crystal; symmetry; case; theory; remark; result
hexagonal MnSb(21-30); -; -; r2SCAN; -; surface energy σ 0.90 J/m^2
VSe2; Pa-3; -; r2SCAN+rVV10; -; "mass per unit volume 5.77 g/cm^3; energy relative to competing phases 31 meV atom⁻¹"
AgNiPS4; C2; -; r2SCAN+rVV10; -; net spin moment 0.00 μB/atom
MgZn4Te5; R3m; light: 520, lifetime: 1, gap: HSE06, bands: semilocal; AMSET (on r2SCAN's bands); -; "electron mobility in the cell 570.9 cm² V⁻¹ s⁻¹; hole drift mobility in the PV cell 68.8 cm² V⁻¹ s⁻¹"
SbAs3; C2/m; -; r2SCAN+rVV10; -; ΔH_f 0.03 eV/atom
CuNbCO5; P21/c; -; r2SCAN+rVV10; -; net spin moment 0.00 μB/atom
Sc2VTe5; P-1; -; r2SCAN+rVV10; the magnetic order is undecided; "largest atomic magnetic moment 1.83 μ_B; J_s 0.00 T; magnitude of the spin polarization at the Fermi level 0.00 %; energy of the lowest non-ferromagnetic order relative to the ferromagnetic state 0.0 meV per magnetic atom"
NiTeO4; I4_1md; -; r2SCAN+U; not an altermagnet; "degree of spin polarisation of a current flowing in the best direction 0.00 %; maximum altermagnetic spin splitting 0.00 eV; mean altermagnetic spin-splitting energy ⟨ΔE⟩ 0.000 eV"
ZrCuIn; F-43m; -; r2SCAN; -; net spin moment 0.00 μB/atom
Ca3TbAlTi3O12(10-14); R3; -; r2SCAN; -; surface energy σ 1.00 J/m^2
CaLa2As2Te; P3m1; -; r2SCAN+rVV10; -; net spin moment 0.00 μB/atom
MgZnTe2; Pna21; -; GLLB-SC; -; computed minimum direct gap minus fundamental gap from GLLB-SC 0.00 eV